1. orthorhombic Ba2AuAgAs2 in Amm2: HSEsol calculated E_gap 0.00 eV
2. rhombohedral CsLuTeSe in R3m: TASK average electron effective mass 0.49 m_e